Computed values

Q: What does PBEsol give for Ru substituting for Nb in A15 Nb3Si (Pm-3n) (1 in 24)?
A: The ΔE_sub is -0.78 eV.

Task: estimate the rMS-RPBEl result for In₃AsS₃ (No. 8).
Answer: m_h* (harmonic average over directions) 0.650 mₑ

Task: estimate the HSE12 result for a silicon atom occupying a carbon lattice site in hexagonal tungsten carbide (25% Si substitution).
Answer: average DOS within approximately ±0.4 eV of the Fermi level 0.152 states/eV per atom

Task: estimate the r²SCAN result for the (001) facet of Mn₄CuS₈ (No. 216) (t_film = 9.2 Å) (remark: not the ground state).
Answer: average DOS within approximately ±0.2 eV of the Fermi level 0.222 states/eV per atom, electron spin polarization in an energy window around E_F 97.19 % and largest local magnetic moment (spin contribution) 3.543 μB

Task: estimate the rVV10 result for a free-standing 2D crystal of MnSnS₄ (No. 10) (1 ML).
Answer: cleaving energy 0.40 J/m2

Task: estimate the optPBE-vdW result for a gallium atom occupying a zinc lattice site in BaLaAu₂Zn₂ (No. 164) (on 1 of 8 sublattice sites) (remark: doubtful: it includes the strain energy of another functional's geometry).
Answer: ΔE_sub -0.18 eV

Q: What does HSE06 give for Ca2MgNi2O6 (Amm2)?
A: The total magnetic moment per atom is 0.18 μ_B/atom.

Q: What does r²SCAN give for a bismuth atom occupying a tellurium lattice site in CsLaTe₂ (No. 194) (6.25% Bi substitution)?
A: The total magnetization of the cell is 1 μB and the largest local magnetic moment (spin contribution) is 0.484 μB.

Q: What does PET-MAD-S 1.6 (machine-learned potential) give for Nb₅MoSi₂ (No. 115)?
A: The E_form is -0.42 eV atom⁻¹.

Q: What does r2SCAN+rVV10 give for the neutral silver vacancy in AgCuO₂ (No. 194) (supercell size: 32 atoms, reference: pure elements) (remark: doubtful: it includes the strain energy of another functional's geometry)?
A: The E_f is 1.73 eV.

Task: estimate the vdW-DF3-opt1 result for the (100) facet of HfCuGe₂ (No. 129) (t_film = 3.8 Å).
Answer: workfunction 4.63 eV

Task: estimate the r2SCAN+D3(BJ) result for TiS₂I₂ (No. 12).
Answer: lattice constant a 7.105 Å, b lattice parameter 11.81 Å and unit cell dimension c 7.344 Å

Q: What does sX-LDA give for LiTlSe₂ (No. 122)?
A: The calculated band gap E_g is 1.38 eV.

Q: What does PBEsol give for SiGeO₄ (No. 5) (remark: doubtful: the cell and its end members may not have kept one structure)?
A: The formation energy referenced to the Ibam phases of SiO₂ and GeO₂ is 8.615 meV per atom.

Task: estimate the HSE06 result for the (001) facet of ScAlN₂ (No. 129) (t_film = 8.4 Å).
Answer: mean nearest-neighbour (NN) spacing 1.987 Å, slab thickness d between the centres of the outermost atoms 6.031 Å and shortest interatomic distance 1.924 Å

Task: estimate the PBEsol result for the (110) facet of Sc₄CoNi₃ (No. 123) (t_film = 6.6 Å).
Answer: specific surface energy 1.60 J/m2

Q: What does HSE06 give for In₂ZrCl₆ (No. 12)?
A: The calculated band gap E_g is 3.30 eV.

Q: What does PBEsol+DMFT give for the (100) surface of FeNi4Al (C2/m) (3.8 Å film)?
A: The largest long-lived d-shell local moment in the paramagnetic state is 2.333 μB and the largest instantaneous d-shell magnetic moment is 2.608 μB.

Task: estimate the LAK result for a platinum atom occupying a tin lattice site in Ti₃Sn (No. 221) (25% Pt substitution).
Answer: average DOS within approximately ±0.4 eV of the Fermi level 1.271 states/eV per atom

Task: estimate the PET-OMat-S+D3(BJ) (machine-learned potential) result for Zr2BrCl3I4 (P1).
Answer: bulk modulus B 10 GPa

Q: What does LDA give for the (110) facet of Mg₂CdN₂ (No. 139) (t_film = 4.4 Å) (remark: doubtful: it includes the strain energy of another functional's geometry)?
A: The specific surface energy is 0.94 J/m2.

Q: What does r²SCAN give for Y₈RuIrSe₆ (No. 71)?
A: The volume is 24.5 Å^3/atom.

Q: What does r²SCAN give for the (010) surface of Ag3O4 (P21/c) (4.6 Å film)?
A: The mean nearest-neighbour (NN) spacing is 2.002 Å, the slab thickness d between the centres of the outermost atoms is 3.037 Å and the shortest interatomic distance is 1.991 Å.

Q: What does PBEsol give for TiNbGe (No. 139)?
A: The average DOS within approximately ±0.4 eV of the Fermi level is 0.594 states/eV per atom.